[r2SCAN meta-GGA] a-InGaZnO (In:Ga:Zn = 4:1:1), O atom (bonded to 2 In and 1 Ga; 3.83 Å from the defect) at an O vacancy (charge +2; the missing O was bonded to 4 In; nearest metals In at 2.2 Å, In at 2.2 Å, In at 2.7 Å, In at 3.4 Å and In at 3.7 Å) (remark: such values missed their lab check; a learned potential made the glass; includes a lasting rearrangement of the glass): nuclear quadrupole coupling constant C_Q of ¹⁷O = 6.43 MHz, asymmetry ηQ of the quadrupole coupling tensor = 0.69
[CCSD(T)//PBE0-D3(BJ)] the gas-phase reaction [Cd(NMe2)2]2 → 2 Cd(NMe2)2 (remark: not checked against measurements): enthalpy change of dissociation at 298 K = 140.7 kJ mol⁻¹
[r2SCAN on HSE06 geometries] wurtzite AlN in No. 186, N on the Al site, charge -2, spin 1, about Cs symmetry, nucleus: N with 3 Al at 1.79 to 1.80 Å, 2.76 Å from the atom with the most spin, mean of 2 alike: CQ(¹⁴N) = -0.34 MHz, site spin magnetisation (Voronoi-cell integration) = 0.065 electrons
[LC-ωPBE-D3(BJ)/SMD//B3LYP-D4] HCl + In(OH)2(OInF2(H2O))(H2O) → InF2Cl(H2O) + In(OH)3(H2O) in aqueous solution, undissociated molecules at 1 mol/L in pure water, no explicit solvent (remark: checked against only a few measurements): reaction Gibbs energy ΔrG at 25 °C = -35.0 kJ mol⁻¹